Simulation summary

- NaBaSF (P4/nmm), uniaxial strain ε = +2.4% along [001]: RS-DDH calculated band gap 5.29 eV
- Cd2SnSiAs4 (I-42m): DFT (PBEsol) lowest zone-center optical phonon frequency (negative if imaginary) 43.97 cm-1
- Ag2HgGeS2Se2 (Fmm2): DFT (PBEsol) cell volume per atom 24.1 Å³/atom
- rubidium zinc arsenide (Rb4ZnAs2) (R-3m): DFT-LDA cell volume per atom 37.4 Å³/atom